First-principles data

With r2SCAN, we obtain for RhVH (P4/mmm, tetragonal) an absorptive part of the interband relative permittivity at 0.5 eV of 30, an absorptive part of the interband relative permittivity at 0.75 eV of 31, an absorptive part of the interband relative permittivity at 1 eV of 29, an absorptive part of the interband relative permittivity at 1.25 eV of 36, an absorptive part of the interband relative permittivity at 1.5 eV of 46 and an absorptive part of the interband relative permittivity at 2 eV of 35. With r2SCAN, we obtain for GaMoHf (Imma, orthorhombic) an absorptive part of the interband relative permittivity at 0.5 eV of 59, an absorptive part of the interband relative permittivity at 0.75 eV of 33, an absorptive part of the interband relative permittivity at 1 eV of 30, an absorptive part of the interband relative permittivity at 1.25 eV of 31, an absorptive part of the interband relative permittivity at 1.5 eV of 32 and an absorptive part of the interband relative permittivity at 2 eV of 24. Calculations on Ni6Ca2GeC (R-3m, rhombohedral) with r2SCAN yield an absorptive part of the interband relative permittivity at 3 eV of 9.1 and an absorptive part of the interband relative permittivity at 5 eV of 5.4. Calculations on AlPd6Sr2As (R-3m, rhombohedral) with r2SCAN yield an absorptive part of the interband relative permittivity at 0.5 eV of 39, an absorptive part of the interband relative permittivity at 0.75 eV of 46, an absorptive part of the interband relative permittivity at 1 eV of 41, an absorptive part of the interband relative permittivity at 1.25 eV of 29, an absorptive part of the interband relative permittivity at 1.5 eV of 22 and an absorptive part of the interband relative permittivity at 2 eV of 16. Calculations on NiCuAs (P4/nmm) with r2SCAN yield an absorptive part of the interband relative permittivity at 0.5 eV of 55, an absorptive part of the interband relative permittivity at 0.75 eV of 36, an absorptive part of the interband relative permittivity at 1 eV of 20, an absorptive part of the interband relative permittivity at 1.25 eV of 14, an absorptive part of the interband relative permittivity at 1.5 eV of 17 and an absorptive part of the interband relative permittivity at 2 eV of 13. Calculations on Gd2Tl (P63/mmc) with r2SCAN yield an absorptive part of the interband relative permittivity at 0.5 eV of 34, an absorptive part of the interband relative permittivity at 0.75 eV of 29, an absorptive part of the interband relative permittivity at 1 eV of 32, an absorptive part of the interband relative permittivity at 1.25 eV of 25, an absorptive part of the interband relative permittivity at 1.5 eV of 23 and an absorptive part of the interband relative permittivity at 2 eV of 16. With r2SCAN, we obtain for Y2PtZn3 (Pmm2) an absorptive part of the interband relative permittivity at 3 eV of 4.9 and an absorptive part of the interband relative permittivity at 5 eV of 7.3. With r2SCAN, we obtain for BiSc4PSe2 (P2/m, monoclinic) an absorptive part of the interband relative permittivity at 3 eV of 9.1 and an absorptive part of the interband relative permittivity at 5 eV of 8.6.